First-principles data

Calculations on a neutral vacancy on the Sn sublattice (VSn) (site 1 of 2) in Sn<sub>4</sub>PtS<sub>10</sub> (space group P-3m1) (supercell of 45 atoms) with HSE06+D3(BJ) (remark: doubtful) yield a calculated largest eigenvalue gap in the neighborhood of the Fermi level of 0.556 eV, a net μ<sub>spin</sub> per cell of 2 μ_B and a highest spin magnetic moment among all atomic sites of 0.610 μ_B.
Calculations on ScAgAl (space group P-62c) with r²SCAN+D3(BJ)-ATM yield an electronic DOS in a window of about ±0.4 eV centered on the Fermi energy of 0.442 states/eV per atom.